Computed values

tetragonal MgCd4S3Te2 in I-4m2, No. 119; PET-OMat-S+D3(BJ) (machine-learned potential); energy of formation: -0.62 eV/atom
cubic HfZrIr4 in F-43m, No. 216; HSE; highest zone-centre vibration of the computed cell: 257.7 cm⁻¹; Poisson's ratio (Hill average): 0.280; longitudinal speed of sound in a polycrystal: 5.189 km/s; transverse speed of sound in a polycrystal: 2.867 km/s; elastic Debye temperature: 373.4 K
Au8In in C2/m; PET-MAD-S 1.6 (machine-learned potential); bulk modulus: 111 GPa
monoclinic Hg3S2Se in Cm, No. 8, neutral mercury vacancy defect (VHg) (next to 3 S and 1 Se), 36-atom cell, from the pure elements; r²SCAN; defect formation energy: 2.41 eV
FeCoNiGa in I-4m2, neutral Ni-on-Ga antisite, 32-atom cell; r²SCAN; density of states within about 0.4 eV of the Fermi level: 0.513 states/eV per atom; spin polarisation near the Fermi level: -32.40 %; net spin moment of the cell: 36.81 μB; largest spin moment on one atom: 2.962 μB
trigonal Ta2WSe4Te2 in P3m1, No. 156, arsenic replacing selenium (AsSe) (site 2 of 4), 1 in 16; DFT-LDA (remark: doubtful: the cell's symmetry or starting geometry may have kept it from a lower structure); density of states within about 0.4 eV of the Fermi level: 0.598 states/eV per atom
tetragonal Ce2Pd2Cd in P4/mbm, No. 127; HSE (remark: doubtful: it includes the strain energy of another functional's geometry); energy of formation: -1.10 eV/atom
MgYPd4Sn2 in R-3m; GGA-PBEsol; lowest optical phonon at the zone centre (negative if imaginary): 59.23 cm⁻¹